Dy5Ga3O12 (Ia-3d) by DFT (r2SCAN) → formation energy -3.2 eV/atom
CsCl-type RuSi by DFT (r2SCAN) → G-modulus 119 GPa, Young's modulus E 313 GPa
(100) Si9O4N7 surface (P21) by DFT (r2SCAN) (remark: may be polar) → surface energy per unit area 2.5 J/m^2
ZrTaRu2SbTe (P-4m2) by DFT (r2SCAN) → G-modulus 71 GPa, Young's modulus E 187 GPa